Calculated properties

LaFe3Pb2 in P6/mmm (at 3 GPa) was studied in PW91, where its magnetic moment equals 1.0 μB/atom.
Within PW91, BiFeO3 in R3c (remark: not the ground state) is found to have a magnetic moment of 0.6 μB/atom. When BiFeO3 (perovskite) is measured, the saturation moment per atom is 0.01 μB (in a saturating field, 5 K, weak ferromagnetism of canted antiferromagnet, epitaxial film, SQUID magnetometry).
Co2Ge in Pnma was studied in GGA-PBEsol, where its magnetic moment equals 0.4 μB/atom.
Within WC, Fe4MnNi2 in R-3m is found to have a magnetic moment of 1.9 μB/atom.